Task: estimate the GGA-PBEsol result for orthorhombic Zn3Se2S (Cmc21, orthorhombic).
Answer: κl,avg (300 K) 14.33 W m⁻¹ K⁻¹ and isotropic average of the lattice thermal conductivity tensor at 300 K in the absence of isotopic disorder 14.88 W m⁻¹ K⁻¹

Q: What does PET-OMat-S (machine-learned potential) give for Ga2AlPAs2 (P3m1) (+1.5% biaxial strain in the (0001) plane)?
A: The κl,avg (300 K) is 27.21 W m⁻¹ K⁻¹, the 300 K lattice thermal conductivity (LTC) transverse to the c axis is 29.82 W m⁻¹ K⁻¹, the lattice thermal conductivity κL along c at 300 K is 21.98 W m⁻¹ K⁻¹ and the isotropic average of the lattice thermal conductivity tensor at 300 K in the absence of isotopic disorder is 27.61 W m⁻¹ K⁻¹.

Task: estimate the PET-MAD-S 1.6 (machine-learned potential) result for cubic ordered Al0.75Ga0.25N (P-43m, cubic).
Answer: κl,avg (300 K) 120.1 W m⁻¹ K⁻¹ and isotropic average of the lattice thermal conductivity tensor at 300 K in the absence of isotopic disorder 126.3 W m⁻¹ K⁻¹

Q: What does PET-OMat-S (machine-learned potential) give for tetragonal ordered Hf0.5Zr0.5O2 (I-4m2, tetragonal) (under 7.5 GPa)?
A: The κl,avg (300 K) is 10.21 W m⁻¹ K⁻¹, the 300 K lattice thermal conductivity (LTC) transverse to the c axis is 12.83 W m⁻¹ K⁻¹, the lattice thermal conductivity κL along c at 300 K is 4.980 W m⁻¹ K⁻¹ and the isotropic average of the lattice thermal conductivity tensor at 300 K in the absence of isotopic disorder is 10.26 W m⁻¹ K⁻¹.